First-principles data

Compound, Symmetry, Case, Method, Remark, Result
Mo, "Im-3m, No. 229", "(12 5 5)-oriented surface, unreconstructed, vicinal to (211)", RPBE on rescaled PBEsol geometries, not checked against measurements, surface energy 2.83 J/m²
"free-standing α-Al2O3(10-10) slab (corundum, R-3c) with 12 cation layers", -, "indexed on a 4.8 × 4.8 × 13.0 Å cell, with 3 × (O replaced by NH) on each face per 62 Å² cell", r2SCAN on r2SCAN+rVV10 geometries, not checked against measurements, "surface energy (mean of both faces, relative to the crystal and free NH3 and H2O at 0 K) 2.87 J/m²; energy relative to the bulk α (corundum, R-3c) phase and free NH3 and H2O at 0 K 459.4 meV per cation; energy change from the bare film (per O replaced by NH, taking up NH3 and giving off H2O, negative if favorable) 0.601 eV"
IrSi, Pnma, "(011) surface, outer planes as cut: Si2/Si2/Ir2/Ir2 at depths of 0.0/1.1/1.9/2.1 Å, axes: 5.6 × 3.3 × 6.3 Å", RPBE//rev-vdW-DF2, not checked against measurements, surface energy (at mid-range chemical potentials) 2.05 J/m²
"freestanding (011)-oriented ZrO2 thin film 4 cation layers thick, cut from the ferroelectric orthorhombic Pca2_1 phase", -, "polar axis c, with 1 × (OH⁻ added on the positive face and H⁺ added on the negative face) per 38 Å² cell", one-shot HSE06 on r2SCAN+rVV10 orbitals and geometries, not checked against measurements, "surface energy (mean of both faces, relative to the crystal and free H2O at 0 K) 0.94 J/m²; energy relative to the bulk monoclinic (P21/c) phase and free H2O at 0 K 620.1 meV per cation; energy of the crystal that it was cut from relative to the bulk monoclinic (P21/c) phase 62.4 meV per cation"
T-phase (P42/nmc) Hf0.5Zr0.5O2 (112) film with 16 layers of metal ions and vacuum on both sides, -, "indexed on a 3.6 × 3.6 × 5.2 Å cell, Hf and Zr in alternate planes, bare", LDA on r2SCAN+rVV10 geometries, not checked against measurements; it may have no barrier to the lower form; only metastable, surface energy (mean of both faces) 1.85 J/m²; energy relative to the bulk monoclinic (P21/c) phase 349.8 meV per cation; magnitude of the difference between its faces' vacuum levels 0.01 eV
"unsupported w-AlN(11-20) film (P6_3mc, 10 cation layers)", -, with 1 HF taken up on each face per 27 Å² cell, LDA on r2SCAN+rVV10 geometries, not checked against measurements, "surface energy (mean of both faces, relative to the crystal and free HF at 0 K) 0.64 J/m²; energy relative to the bulk wurtzite (P63mc) phase and free HF at 0 K 106.7 meV per cation; energy change from the bare film (per HF taken up, negative if favorable) -3.233 eV"
RhSi(101) surface, "Pnma, No. 62", "outer planes as cut: Si/Si/Rh2/Rh2 at depths of 0.0/0.5/0.7/2.4 Å, axes: 5.6 × 3.1 × 6.4 Å", rev-vdW-DF2, not checked against measurements, surface energy 2.02 J/m²
a free-standing (112) film of 6 cation layers cut from anatase (I41/amd) TiO2, -, with 1 NH3 taken up on each face per 29 Å² cell, LDA on r2SCAN+rVV10 geometries, not checked against measurements, "surface energy (mean of both faces, relative to the crystal and free NH3 at 0 K) 0.19 J/m²; energy change from the bare film (per NH3 taken up, negative if favorable) -1.634 eV"
Mo3Al(110) surface, "Pm-3n, No. 223", outer planes as cut: Mo2/Mo2/Mo2/Al2 at depths of 0.0/0.9/1.8/2.6 Å, rev-vdW-DF2, not checked against measurements, surface energy (at mid-range chemical potentials) 3.66 J/m²; surface energy (Al-poor limit) 3.53 J/m²; surface energy (Al-rich limit) 3.79 J/m²
CuAl, C2/m, "(100) surface, outer planes as cut: Cu/Cu/Al/Al at depths of 0.0/0.2/1.0/1.3 Å, axes: 12.1 × 4.1 × 6.9 Å", rev-vdW-DF2, not checked against measurements, surface energy (at mid-range chemical potentials) 2.03 J/m²; surface energy (Al-poor limit) 1.98 J/m²; surface energy (Al-rich limit) 2.09 J/m²
RuAl, "Pm-3m, No. 221", "(2 2 -1)-oriented surface, unreconstructed, vicinal to (110), lowest-energy edge termination in PBEsol at midway chemical potentials, whose least coordinated atom is Al with 7 neighbours, with 0.5 more Al atoms per period than the crystal and its terraces would have", RPBE on rescaled PBEsol geometries, not checked against measurements, surface energy (chemical potentials midway between the pure elements' limits) 2.06 J/m²
NiSi, Pnma, "(101) surface, outer planes as cut: Si/Ni/Ni/Ni2 at depths of 0.0/0.1/0.2/1.6 Å, axes: 5.2 × 3.4 × 5.6 Å", RPBE//rev-vdW-DF2, not checked against measurements, surface energy (at mid-range chemical potentials) 1.94 J/m²
3-cation-layer free-standing (111) slab of cubic P-43m HfO2, -, "bare, held to its symmetry", r2SCAN+rVV10, not checked against measurements; keeps its phase only while its symmetry is held, surface energy (mean of both faces) 1.48 J/m²; energy relative to the bulk monoclinic (P21/c) phase 834.7 meV per cation; energy above the lowest structure found for this film 4 meV per cation; magnitude of the difference between its faces' vacuum levels 0.03 eV
NiSi2(113) surface, -, "fluorite structure, unreconstructed, terrace ending in a whole Si-Ni-Si layer, vicinal to (111), lowest-energy edge termination in PBEsol at midway chemical potentials, whose least coordinated atom is Si with 5 neighbours, stoichiometric", LDA on rescaled PBEsol geometries, not checked against measurements, surface energy 1.58 J/m²
Pt2Si(213) surface, "I4/mmm, No. 139", "outer planes as cut: Pt/Pt/Si/Pt at depths of 0.0/0.7/1.0/1.3 Å, axes: 4.0 × 4.0 × 6.0 Å", r2SCAN+rVV10//rev-vdW-DF2, not checked against measurements, surface energy (at mid-range chemical potentials) 2.34 J/m²
Al3Ta(103) surface, "I4/mmm, No. 139", "outer planes as cut: Al/Al/Ta/Al at depths of 0.0/0.6/1.1/1.7 Å, axes: 3.8 × 3.8 × 8.6 Å", rev-vdW-DF2, not checked against measurements, surface energy (at mid-range chemical potentials) 2.10 J/m²; surface energy (Al-poor limit) 2.15 J/m²; surface energy (Al-rich limit) 2.04 J/m²
TiN, "Fm-3m, No. 225", "(9 -1 1)-oriented surface, unreconstructed, vicinal to (100), lowest-energy edge termination in PBEsol at midway chemical potentials, whose least coordinated atom is N with 3 neighbours, with 0.5 more N atoms per period than the crystal and its terraces would have", RPBE on rescaled PBEsol geometries, not checked against measurements, surface energy (chemical potentials midway between the pure elements' limits) 1.35 J/m²
free-standing (110) film of 8 cation layers cut from zinc blende (F-43m) GaN, -, "indexed on a 4.5 × 4.5 × 4.5 Å cell, bare", r2SCAN on r2SCAN+rVV10 geometries, not checked against measurements, surface energy (mean of both faces) 2.03 J/m²; energy relative to the bulk wurtzite (P63mc) phase 467.3 meV per cation; energy of the crystal that it was cut from relative to the bulk wurtzite (P63mc) phase 13.8 meV per cation; magnitude of the difference between its faces' vacuum levels 0.00 eV
PdAl(210) surface, "P2_13, No. 198", outer planes as cut: Al/Pd/AlPd/AlPd at depths of 0.0/0.1/0.3/1.8 Å, r2SCAN+rVV10//rev-vdW-DF2, not checked against measurements, surface energy 2.59 J/m²
a free-standing (110) film of 11 cation layers cut from zinc blende (F-43m) ZnO, -, "indexed on a 4.5 × 4.5 × 4.5 Å cell, bare", one-shot HSE06 on r2SCAN+rVV10 orbitals and geometries, not checked against measurements, surface energy (mean of both faces) 1.03 J/m²; energy relative to the bulk wurtzite (P63mc) phase 193.2 meV per cation; energy of the crystal that it was cut from relative to the bulk wurtzite (P63mc) phase 22.6 meV per cation